According to r2SCAN, an O atom (neighbours Zn at 1.97 Å (which has 4 O), Zn at 2.04 Å (4 O), In at 2.13 Å (4 O), In at 2.27 Å (6 O); 2.62 Å from the defect) at an O vacancy holding one H (charge +1; as H on metal; the missing O was bonded to 1 In, 1 Ga and 1 Zn; nearest metals Ga at 1.8 Å, In at 2.0 Å, Zn at 2.8 Å, In at 3.4 Å and Zn at 3.7 Å) in amorphous In-Ga-Zn-O (In:Ga:Zn = 5:1:6) (remark: such values missed their lab check; a learned potential made the glass) has a ¹⁷O QCC (C_Q) of 2.72 MHz and a quadrupole asymmetry parameter η of 0.66.

According to r2SCAN, a near-interface Si dangling bond with three O neighbours in SiO2 on the polar 4H-SiC surfaces (4.6 Å into the amorphous SiO2 from interface 1, the Si face, (0001), of 4H-SiC against SiO2, total charge 0, reaction: Si-H + NH3 → Si-NH2 + H2) (remark: one path at one site in one model; an end point may not be fully relaxed; the path dips below its start; not checked against measurements) has an energy of the initial state with respect to a lone neutral passivated site and a free NH3 molecule of 0.00 eV.

According to r2SCAN+rVV10, AlN(10-10), with one NH2 on each top Al and one H on each top N, after replacing 4.3 NH2 per nm² by Cl (in-plane supercell area: 0.93 nm2) (remark: from a provisional projection) has an initial-state average ICOHP of the back bonds to N left unbroken, for surface Al that gains 1 added Cl neighbours of -5.41 eV and a bond-averaged ICOHP for intact back bonds from surface Al with 1 added Cl to neighboring N, after modification of -5.55 eV.

According to ωB97M-V//ωB97X-D3(BJ), the gas-phase oxidative-addition pathway from IrCl3 + H2 to IrH2Cl3 has a κ(Eckart, 100 °C) at the highest triplet-path TS of 0.63, a κ(Eckart, 200 °C) at the highest triplet-path TS of 0.66, a κ(Eckart, 300 °C) at the highest triplet-path TS of 0.69 and a κ(Eckart, 400 °C) at the highest triplet-path TS of 0.71.

At the RPBE level, the Ti(hcp)/Ru(hcp) interface in the (0001)/(0001) orientation (energetically preferred of 3 small samples, layers given bottom to top with 13 and 16 surface cells, strained no more than 1.1%, upper close-packed rows at 14° to the lower, approx. 50% of atoms randomly exchanged between the two atomic layers at the interface) (remark: the same calculation in r2SCAN missed its lab check; the mixing is imposed, and needn't be stable) shows a work of adhesion (W_adh) between the lower titanium and upper ruthenium slabs, including the energy to unmix the interface of 5.13 J m⁻².

According to optB88-vdW//r2SCAN+rVV10, the reaction O-[C8H11O2Si]* + HfCp(NMe2)3 → O-Hf(C5H5)(NMe2)2* + [C8H11O2Si]NMe2 (HfCp(NMe2)3 = (cyclopentadienyl)tris(dimethylamido)hafnium) at a full inhibitor layer of trimethoxy(phenyl)silane (bound by SiPh(OMe)3 + H* → SiC8H11O2* + CH4O; 2.1 per nm²), less one molecule per cell, on amorphous SiO2 film surface with an areal OH density of 4.1/nm² (1.45 nm² periodic slab model) (remark: not checked against measurements; an unconfirmed saddle; one patch of a glass that a learned potential made; the reference layer relaxed to a lower form; the slab has a lower form) has an E_TS relative to the separated reactants of 0.42 eV and an activation barrier relative to the adsorbed state of 1.89 eV.

At the ωB97M-V//ωB97X-D3(BJ) level, the gas-phase abstraction reaction of HfCl4 with SiH3 to give HfCl3 and SiH3Cl (remark: this method missed its lab check on activation energies; the saddle lies below the separated products; strong spin-orbit coupling is left out) shows a ΔH‡(298 K) relative to separated reactants on the doublet surface of 20.2 kJ/mol.

According to DD-PBE0 on r2SCAN geometries, an extra Ru atom in amorphous sp²-bonded BN (charge -1, Fermi level at mid-gap, mean over cells' lowest sites) (remark: not checked against measurements; the glass is a bond-switching model; the glass settled further in some cells) has a solution energy relative to a free ruthenium atom of -2.57 eV.

According to r2SCAN+rVV10//rev-vdW-DF2, RhZn13 (C2/m) (remark: not checked against measurements) has a ΔH_f(298 K), harmonic approximation of -0.141 eV atom⁻¹.

According to DD-RSH-CAM, rhodium incorporated on the boron sublattice (Rh_B) in hexagonal BN (remark: less sure for a partly filled d or f shell; a charge may not be stable) has a (+1/+2) defect level above the top of the valence band of 0.02 eV and a (+1/+2) defect level below the bottom of the conduction band of 6.71 eV.

According to HSE06 at r2SCAN's lattice, the complex formed by nitrogen at an interstitial site and nitrogen at an interstitial site (N_i–N_i) in 4H-SiC (P63mc) (4H polytype, charge 0, C1 symmetry, local vibrational mode: the 2nd highest of 5 found about its light atoms, shared by the defect's N and N) has a harmonic vibrational frequency of 1290 cm⁻¹.

According to ωB97X-D3(BJ), gaseous Nb(OH)4⁺ (singlet, cation of: tetrahydroxoniobium) has a zero point energy (ZPE) of 1.361 eV.

At the RPBE//rev-vdW-DF2 level, O* on Ru(0001) with 3.9 pre-adsorbed O* per nm² (periodic surface cell of 1.02 square nanometres) (remark: the same calculation in rev-vdW-DF2 missed its lab check on clean surfaces) shows an energy of formation from H2O(g) and H2(g) of 0.36 eV and a ΔE_ads relative to the clean surface (positive = weaker adsorption) of 0.54 eV.

At the r2SCAN+rVV10 level, a substrate-free ZrO2 film 3 cation layers thick, cut parallel to the (011) plane of the non-polar Pbcn crystal (pristine surface, indexed using lattice parameters 5.0, 5.6 and 5.2 Å) (remark: this method missed its lab check; the Pbcn crystal isn't quite a minimum; the film left that phase as it relaxed, and what it became depends on the search) shows a percent change in the distance between cation planes 1 and 2 with respect to the bulk (counting inward from each surface and averaging the two) of -15.6 %.

At the r2SCAN+rVV10 level, tricarbonyl(1,3-cyclohexadiene)ruthenium adsorbed on bare Mo(110) surface (1.12 nm² periodic slab model) shows a minimum C(molecule)–Mo(surface) distance of 2.16 angstrom, a minimum O(molecule)–Mo(surface) distance of 2.15 angstrom, an adsorption-induced elongation of the molecule's longest-stretched C-O bond of 17 % and a net Bader charge of the adsorbed molecule of -2.99 e.

At the ωB97M-V/SMD//B3LYP-D4 with no outer waters level, HSO3⁻ dissolved in water (singlet, protonated at O; ligand, in any protonation state: sulfite) shows an E(HOMO) of -8.952 eV, a lowest unoccupied molecular orbital (LUMO) energy (state may be diffuse) of 1.241 eV, a continuum-model energy of solvation of -289.7 kJ/mol and a μ (center-of-mass origin) of 4.42 D.

At the HSE06 ΔSCF on r2SCAN geometries level, the complex formed by a substitutional nitrogen atom and fluorine at an interstitial site (N_Si–F_i) in Si (charge 0, atom: Si with 1 N at 1.84 Å and 3 Si at 2.34 to 2.45 Å, 1.8 Å from the defect) (remark: such values missed their lab check; one k-point can split like atoms by about 0.3 eV; the frozen core may make Si's shifts 10 to 20% too large) shows a Si 2p core-level binding energy shift from the defect-free crystal of 0.93 eV.

According to harmonic transition-state theory on RPBE//rev-vdW-DF2, the reaction SiCH3* + H* → CH4* + Si* on Si-terminated C54-TiSi2(111) has a log10(k_f/s⁻¹) at 200 °C, per site at unit coverages of -9.3, a log10(k_f/s⁻¹) at 300 °C, per site at unit coverages of -5.3 and a log10(k_f/s⁻¹) at 400 °C, per site at unit coverages of -2.5.

At the r2SCAN+rVV10 level, the reaction MoCl5 → MoCl4* + Cl* at a full inhibitor layer of (dimethylamino)trimethylsilane (bound by SiMe3(NMe2) → SiC4H12N* + CH3*; 0.9 per nm²) on bare amorphous Al2O3 surface (1.11 nm² periodic slab model) (remark: an unconfirmed saddle; one patch of a glass that a learned potential made) shows a transition-state Bader charge of the reacting O atom of -1.65 e, a transition-state Bader charge of the reacting Al atom of 2.56 e, a transition-state Bader charge of the reacting Mo atom of 2.19 e and a transition-state Bader charge of the reacting Cl atom of -0.47 e.

According to LC-ωPBE-D3(BJ)/SMD//B3LYP-D4, the reaction CH3C(O)OOH + [SiH2(OH)(BH3)]⁻ = CH3COOH + [SiH2(OH)(OBH3)]⁻ (aqueous, as written) (un-ionized molecules at 1 M in pure water, without explicit solvation) (remark: checked against only a few measurements) has a G(products) − G(reactants) at 25 °C of -473.3 kJ/mol.

According to B2GP-PLYP-D3(BJ)//ωB97X-D3(BJ), the gas-phase dissociative ionization e⁻ + La(NH2)3 → La(NH2)2⁺ + NH2 + 2 e⁻ (remark: not checked against measurements) has a thermochemical onset at 0 K of 8.87 eV.

According to HSE06, tantalum at an interstitial site (Ta_i) in monoclinic HfO2 (charge -2, spin 1/2, about C1 symmetry, nucleus: O with 4 Hf at 2.16 to 2.25 Å, 3.06 Å from the atom with the most spin) (remark: this charge is never the stable one) has a ¹⁷O principal hyperfine coupling constant (smallest in magnitude) of -44.8 MHz, a ¹⁷O principal hyperfine coupling constant (middle by magnitude) of -44.9 MHz, a largest-magnitude principal value of the ¹⁷O hyperfine tensor of -69.7 MHz and a core correction A_1c to the ¹⁷O Fermi-contact hyperfine coupling of 5.96 MHz.

According to transition-state theory on r2SCAN+rVV10, one Ar atom in carbon-bridged OSG (SiCOH) with bridging CH2:O = 1:3 (model Si32C16O48H32) (remark: not checked against measurements; the glass is a bond-switching model; may hold only below about 10^5 Pa; uncertain by an order of magnitude or more; a real film may be far more permeable) has a log10 permeability in mol/(m s Pa) at 25 °C (dilute-gas limit, median of 5 cells) of -24.5.

At the DLPNO-CCSD(T)/CBS//B3LYP-D4 plus ωB97M-V/SMD solvation with no outer waters level, ligand substitution in aqueous medium according to [Bi(HO2)2(H2O)4]⁺ + HO2⁻ → [Bi(HO2)2(H2O2)(OH)] + 3 H2O (ligand, in any protonation state: peroxide) (remark: the same calculation in ωB97M-V/SMD missed its lab check; the method's mean absolute error on like measurements is 9.5 log units) shows a log stability constant (log₁₀ K) at 25 °C of 20.3.